First-principles data

Calculations on the (1 1 0) Sc$_5$In$_2$Te$_2$ surface (Cmce) (a half-occupied layer of Sc termination above Sc and In) with r²SCAN yield a moment within spheres of topmost atoms (Sc) of 0.64 μB.
Calculations on the (0 1 0) CuAuF$_5$ surface (P$\bar{1}$) (a half-occupied layer of Au termination above F) with r²SCAN yield a moment within spheres of topmost atoms (Cu) of 0.75 μB.
With r²SCAN, we obtain for the (1 1 0) EuSi$_6$ surface (Cmcm) (2 Si termination above 2 Si and Eu) a moment within spheres of topmost atoms (Eu) of 6.85 μB.
With r2SCAN+U, we obtain for the (010) surface of GaV3O8 (Cm) (ending in GaV3O8 over GaV3O8) a moment within spheres of topmost atoms (V) of 0.75 μB.
Calculations on the (01$\bar{1}$3) CdI2-type vanadium diiodide surface (I termination above V) with r2SCAN+U+rVV10 yield a moment within spheres of topmost atoms (V) of 2.67 μB.
With r²SCAN, we obtain for the (1 0 0) LaMn$_2$Si$_2$B surface (P4/mmm) (a half-occupied layer of MnSi$_2$ termination above LaMnB) a moment within spheres of topmost atoms (Mn) of 2.83 μB.
Calculations on the (100) surface of Cr3Al (Pm-3n) (ending in half a plane of Cr over Cr2Al) with r²SCAN yield a moment within spheres of topmost atoms (Cr) of 3.51 μB.
Calculations on the (010) surface of Mn5Co (Cmmm) (ending in 2 Mn over MnCo) with r²SCAN yield a moment within spheres of topmost atoms (Mn) of 4.08 μB and a moment within spheres of topmost atoms (Co) of 1.74 μB.
Calculations on the (1 0 1) GdCo$_2$Si$_2$ surface (I4/mmm) (Si termination above Co) with r²SCAN yield a moment within spheres of topmost atoms (Gd) of 7.12 μB.
Calculations on the (0 1 1) titanium(III) oxide surface (Immm) (O termination above Ti, O and Ti) with r2SCAN+U yield a moment within spheres of topmost atoms (Ti) of 0.64 μB.
With r²SCAN, we obtain for the (1 1 0) CuMnTeO$_6$ surface (P4$_2$nm) (3 O termination above Cu$_2$Mn$_2$Te$_2$O$_6$) a moment within spheres of topmost atoms (Cu) of 0.78 μB.
With r2SCAN+U, we obtain for the (1 1 1) spinel nickel germanate surface (a half-occupied layer of Ni termination above 4 O) a moment within spheres of topmost atoms (Ni) of 1.53 μB.
Calculations on the (0 0 1) SrCu$_2$O$_3$ surface (Cmmm) (a half-occupied layer of Sr termination above Cu$_2$O$_3$) with r²SCAN yield a moment within spheres of topmost atoms (Cu) of 0.51 μB.
Calculations on the (0001) TlGdTe$_2$ surface (R$\bar{3}$m) (a half-occupied layer of Tl termination above Te) with r2SCAN+rVV10 yield a moment within spheres of topmost atoms (Gd) of 7.03 μB.
With r2SCAN+rVV10, we obtain for the (0 0 1) copper(II) iodate surface (P2$_1$/m) (2 O termination above I) a moment within spheres of topmost atoms (Cu) of 0.69 μB.
With r²SCAN, we obtain for the (1 0 0) rutile chromium dioxide surface (O termination above Cr) a moment within spheres of topmost atoms (Cr) of 1.59 μB.
With r²SCAN, we obtain for the (1 0 1) FePd$_7$ surface (I4/mmm) (a half-occupied layer of Fe termination above Pd) a moment within spheres of topmost atoms (Fe) of 3.54 μB and a moment within spheres of topmost atoms (Pd) of 0.28 μB.
With r2SCAN+U, we obtain for the (0 1 0) Sr$_2$Ni(SeO$_3$)$_3$ surface (P$\bar{1}$) (O termination above SrSe) a moment within spheres of topmost atoms (Ni) of 1.70 μB.
With r²SCAN, we obtain for the (0 1 1) ScMnFe surface (Imma) (a half-occupied layer of Fe termination above Sc) a moment within spheres of topmost atoms (Fe) of 2.75 μB.
With r2SCAN+rVV10, we obtain for the (001) surface of CrH16C8O2Br2 (P-1) (ending in half a plane of H over half a plane of H and C) a moment within spheres of topmost atoms (Cr) of 3.13 μB.
Calculations on the (1 0 0) monoclinic NiCo$_2$Se$_4$ surface (a half-occupied layer of Ni termination above 2 Se) with r²SCAN yield a moment within spheres of topmost atoms (Ni) of 0.46 μB.
With r²SCAN, we obtain for the (1 0 $\bar{1}$) Na$_2$Mn(NH$_2$)$_4$ surface (P2$_1$/c) (H termination above H (out of NaNH), NH$_2$ (out of NaN$_3$H$_3$), H, NaN$_2$H (out of NaN$_3$H$_3$), NaN (out of NaNH) and Mn) a moment within spheres of topmost atoms (Mn) of 3.96 μB.
With r2SCAN+rVV10, we obtain for the (1 0 0) C$_6$H$_6$Cl$_2$FeN$_2$S$_2$ surface (C2/c) (H termination above C) a moment within spheres of topmost atoms (Fe) of 3.43 μB.
With r²SCAN, we obtain for the (0001) surface of Mg2MnTi3S8 (R-3m) (ending in half a plane of Mn over Mg) a moment within spheres of topmost atoms (Mn) of 3.73 μB.
Calculations on the (1 1 0) VPd$_2$ surface (Immm) (VPd$_2$ termination above VPd$_2$) with r²SCAN yield a moment within spheres of topmost atoms (V) of 2.11 μB.
Calculations on the (10-10) surface of Nd3FeGaSe7 (P63) (ending in half a plane of Fe over Se, Se, Se, Nd, Nd, Se, GaSe, Nd, Se, Se, Se, Se, Nd, GaSe, Se, Nd, Nd, Se, Se, Se, 2 Fe and Se) with r²SCAN (remark: 4f moments left out) yield a moment within spheres of topmost atoms (Fe) of 3.16 μB.
Calculations on the (0 1 0) MnIr$_2$Te$_6$ surface (C2/m) (MnIr$_2$Te$_6$ termination above MnIr$_2$Te$_6$) with r²SCAN yield a moment within spheres of topmost atoms (Mn) of 3.93 μB.
Calculations on the (1 0 0) Ba$_2$TaO$_5$ surface (Pnma) (BaO$_2$ termination above O, Ta and Ba) with r²SCAN yield a moment within spheres of topmost atoms (O) of 0.02 μB.
Calculations on the (0 0 1) M'-type gadolinium tantalate surface (O termination above O and GdTa) with r²SCAN yield a moment within spheres of topmost atoms (Gd) of 6.83 μB.
With r²SCAN, we obtain for the (0 1 0) Ti$_4$InN surface (Cmcm) (2 Ti termination above TiInN) a moment within spheres of topmost atoms (Ti) of 0.74 μB.
With r²SCAN, we obtain for the (10$\bar{1}$0) La$_3$AlTiS$_7$ surface (P6$_3$) (S termination above S and La) a moment within spheres of topmost atoms (Ti) of 1.20 μB.
Calculations on the (0 0 1) Y$_2$Cr$_2$Si$_2$C surface (C2/m) (Si termination above Y) with r²SCAN yield a moment within spheres of topmost atoms (Cr) of 1.86 μB.